Computed values

formula & system & theory & remark & result \\
\hline
Si_1 on Rh(111) & - & transition-state theory on r²SCAN+rVV10 with PBEsol's prefactor & this method missed its lab check on barriers; the slab's magnetism may be an artefact & jump rate per path along the easiest diffusion direction at 25 °C 9.2e+06 s⁻¹; jump rate per path along the easiest diffusion direction at 100 °C 1.3e+08 s⁻¹; jump rate per path along the easiest diffusion direction at 250 °C 2.7e+09 s⁻¹; jump rate per path along the easiest diffusion direction at 400 °C 1.5e+10 s⁻¹ \\
Si-H bond oxidation by H2O2 in aqueous solution (Si cluster model Si(SiH3)3-H) & no further explicit waters, etchant at 1 mol/L, one-step oxidation & ωB97M-V/C-PCM//B3LYP-D4 & this method missed its lab check; the change with temperature is unreliable; a closed shell was kept, though an open one is lower; B3LYP-D4 and ωB97M-V disagree, so the saddle may be misplaced; probably too high, as this functional overestimates saddles with a long O-O bond & base-10 logarithm of the per-bond Eyring rate in s⁻¹ at 80 °C and an etchant concentration of 1 mol L⁻¹ -16.1 \\
HfO2 in the antipolar Pbca structure with a cation-site Ce doping level of 12.5% & on a (111) polar-phase template at -2% epitaxial strain, in its own energetically favored orientation, one Hf28Ce4O64 quasirandom configuration & DFT (PBEsol) & not checked against measurements & energy relative to the polar orthorhombic Pca2_1 film -11.3 meV per formula unit \\
gaseous FeF(CO)3 & name: tricarbonylfluoroiron & binary-encounter-Bethe (BEB) theory on G0W0 levels//ωB97X-D3(BJ) & not checked against measurements; a ground state's spin is unsure & total electron-impact ionization cross section Q_ion(50 eV) 11.8 Å²; total electron-impact ionization cross section Q_ion(70 eV) 13.5 Å²; total electron-impact ionization cross section Q_ion(100 eV) 14.1 Å²; total electron-impact ionization cross section Q_ion(200 eV) 12.6 Å²; total electron-impact ionization cross section Q_ion(500 eV) 8.24 Å²; total electron-impact ionization cross section Q_ion(1000 eV) 5.24 Å² \\
aluminum nitride & pair made of a N interstitial and a N interstitial, charge +1, spin 1/2, about C1 symmetry, nucleus: Al with 5 N at 1.78 to 2.28 Å, 2.28 Å from the atom with the most spin & r²SCAN on HSE06 geometries & the isotropic part lacks core polarization & ²⁷Al Fermi contact coupling A_iso 20.0 MHz; b(²⁷Al) = (A_∥ − A_iso)/2 1.90 MHz \\
reaction AlH3(N(CH3)3)* → AlH3* + N(CH3)3* on Al-terminated RuAl(100) precovered with 7.4 CO per nm² & 1.07 nm² surface supercell & harmonic transition-state theory on optB88-vdW//rev-vdW-DF2 & the same calculation in rev-vdW-DF2 missed its lab check on clean surfaces' barriers; only an estimate, as no saddle converged; may be too fast, as any rise to the separated fragments isn't counted & log10(k_f/s⁻¹) at 200 °C 0.5; log10(k_f/s⁻¹) at 300 °C 2.9; log10(k_f/s⁻¹) at 400 °C 4.5; log10 of the reactive sticking probability at 300 °C, assuming no blocking by the layer 0.0 \\
amorphous In-Ga-Zn-O (In:Ga:Zn = 3:2:1) & O atom (bonded to 3 Ga; 3.33 Å from the defect) at an O vacancy (charge +2; the missing O was bonded to 2 In, 1 Ga and 1 Zn; nearest metals In at 2.3 Å, In at 2.3 Å, Ga at 2.3 Å, Zn at 2.4 Å and Ga at 3.6 Å) & LAK on r²SCAN geometries & such values missed their lab check; a learned potential made the glass; includes a lasting rearrangement of the glass & nuclear quadrupole coupling constant C_Q of ¹⁷O 4.69 MHz \\
freestanding HfO2 membrane with (101) faces and 6 cation layers, derived from the tetragonal P42/nmc polymorph & Miller indices referred to a 3.6 × 3.6 × 5.2 Å cell, clean surfaces, 2 In substituting for Hf and 1 O vacancy per 45 Å² cell, dopants in the central layers & one-shot HSE06 on r²SCAN+rVV10 orbitals and geometries & not checked against measurements; the doped film is only metastable; includes a rearrangement of a face & doping energy per In atom, bixbyite In2O3 source and m-HfO2 sink 0.465 eV per In \\
amorphous In-Ga-Zn-O (In:Ga:Zn = 4:1:1) & O atom (bonded to 3 In and 1 Zn; 2.94 Å from the defect) at an O vacancy (charge +2; the missing O was bonded to 3 In and 2 Zn; nearest metals In at 2.3 Å, Zn at 2.5 Å, In at 2.5 Å, Zn at 2.5 Å and In at 2.6 Å) & r2SCAN meta-GGA & not checked against measurements; a learned potential made the glass; includes a lasting rearrangement of the glass; without the cell's charged background, about 0.2 eV higher per unit of positive charge; with the core hole its sign may differ & initial-state chemical shift of the O 1s binding energy from its mean in the defect-free film 0.81 eV; initial-state O 1s core-level binding energy shift relative to the same atom in the defect-free structure 0.42 eV \\
bare InP film surface, (110) orientation & reaction Ti(NMe2)4 → Ti(NMe2)3* + NMe2* (dissociative adsorption), surface cell area 1.47 nm² & r²SCAN+rVV10 & not checked against measurements & adsorption energy of the reactant before it reacts (negative values mean binding) -1.63 eV; reaction energy with the separated reactants as the zero of energy, to the product -1.10 eV; E(product, best site found) − E(separated reactants) -1.16 eV \\
the aqueous cleavage of the Hf-N bond of HfF3-NH2 (a cluster model of the oxidised surface of a nitride of Hf) by HCl & 3 further explicit waters, etchant at 1 mol/L, its parts already together, a path on which the metal first binds the new group & r²SCAN-D4/SMD//B3LYP-D4 & this method missed its lab check; includes the metal's uptake of water; the metal may hold too few waters & free energy of the pre-reaction complex with respect to the isolated reactants at 25 °C -171.6 kJ mol⁻¹; first transition-state free energy referenced to the reactants at infinite separation (hafnium–chlorine bond formation, 25 °C) -139.3 kJ mol⁻¹; ΔG of the intermediate vs. separated reactants (bond intact, new ligand other than H2O on the metal, 25 °C) -172.0 kJ mol⁻¹; Gibbs free energy ΔG at 25 °C of the second transition state, in which the Hf–N bond breaks and H is transferred, referenced to infinitely separated reactants -127.1 kJ mol⁻¹; ΔG_PC relative to isolated reactants (T = 25 °C) -184.9 kJ mol⁻¹ \\
hafnon (hafnium silicate) & pair made of a N dopant on an O site and a P dopant on a Si site, charge -2, atom: P with 1 N at 1.56 Å, 2 O at 1.63 Å and 1 Si at 2.29 Å, part of the defect & r²SCAN ΔSCF & such values missed their lab check, which had only other elements & P 2p core-level binding energy shift relative to substitutional P on the Si site in charge state +1 -4.23 eV; P 2p initial-state CLS vs. P_Si (q = +1) -3.68 eV; final-state relaxation contribution to the P 2p BE shift (reference: P on the Si sublattice at charge +1) -0.55 eV \\
a-SiO2 terminated by OH at an areal density of 4.1 nm⁻² & band of the umbrella of CH3 bonded to O (3 modes per cell) at the reacting site after the step O-H* + Si(nPr)(OMe)3 → O-Si(OMe)3* + C3H8, 1.5 nm² supercell & DFT (PBEsol) & not checked against measurements; one small patch, and a learned potential made the glass; the product may have lower forms & out-of-plane IR intensity per cell 3.5 km/mol \\
a-InGaZnO4 (cooling rate 3 K/ps) & O atom (neighbours Ga at 1.93 Å (which has 5 O), Ga at 1.99 Å (5 O), In at 2.26 Å (6 O), In at 2.27 Å (6 O); 1.67 Å from the defect) at an O vacancy (charge +2; the missing O was bonded to 3 Ga; nearest metals Ga at 1.6 Å, Ga at 2.1 Å, Ga at 2.7 Å, Ga at 2.7 Å and In at 3.2 Å), 1 eV line broadening, absolute energy scale set by the measured peak of ZnO & LAK with a full core hole on r²SCAN geometries & not checked against measurements; a learned potential made the glass; includes a lasting rearrangement of the glass & cross section at the 1st of 2 maxima in the O K-edge NEXAFS spectrum 1.25 Mb; peak absorption cross section at the oxygen K edge (2nd peak out of 2) 0.84 Mb \\
missing N atom near the interface of a SiO2 film on GaN(1-100) & 4.4 Å from interface 1 on the GaN side, site with 4 Ga neighbors & HSE06 hybrid DFT & one site in one model; shallow levels aren't counted & charge state with minimum formation energy at the GaN VBM 3 e; stable charge state at the CBM of GaN -1 e \\
S-doped AlP (F-43m, 6.25% of P sites substituted, 1.5×10²¹ cm⁻³) & periodic dopants in charge state q = 0, undoped lattice parameters from r2SCAN, w/o SOC & r2SCAN meta-GGA & the same calculation in HSE06 missed its lab check & computed doped-minus-undoped band gap difference using the host-like band edges 0.047 eV \\